Calculated properties

We ran revTPSS on PdFe2Co in P-6m2 (on the lattice of MnFe2Co) and found that its D(E) averaged from about 0.2 eV below to about 0.2 eV above EF is 1.101 states/eV per atom, its mean Fermi velocity ⟨vF⟩ is 2.506 10⁵ m/s, its spin polarisation near the Fermi level is -20.57 % and its largest on-site spin moment is 2.411 μ_B.

Experiment gives TaN (ε, P-62m) a Young's modulus of 575.65 GPa (293 K). We ran DFT-r2SCAN on TaN (tantalum nitride) in P6₃mc and found that its D(E) averaged from about 0.2 eV below to about 0.2 eV above EF is 0.172 states/eV per atom, its mean Fermi velocity ⟨vF⟩ is 2.544 10⁵ m/s, its shear modulus (VRH average) is 79.47 GPa, its Young's modulus (Voigt–Reuss–Hill average) is 216.6 GPa, its E − E(P6̄2m) is 453.1 meV per atom and its νH is 0.363.

We ran DFT-PBEsol on NaSrTa₂O₆ (sodium strontium tantalum oxide) in Cmmm ((001) biaxial strain, ε = +2%) and found that its D(E) averaged from about 0.2 eV below to about 0.2 eV above EF is 0.168 states/eV per atom.

As measured, Si (Fd-3m) has a shear modulus of 68.9 GPa, a Young's modulus of 161 GPa (polycrystal) and a Poisson's ratio of 0.23 (polycrystal). We ran AM05 on β-tin Si in I41/amd and found that its D(E) averaged from about 0.2 eV below to about 0.2 eV above EF is 0.353 states/eV per atom, its mean Fermi velocity ⟨vF⟩ is 12.75 10⁵ m/s, its shear modulus (VRH average) is 52.46 GPa, its Young's modulus (Voigt–Reuss–Hill average) is 136.8 GPa, its E − E(Cmcm) is 72.59 meV per atom and its νH is 0.304.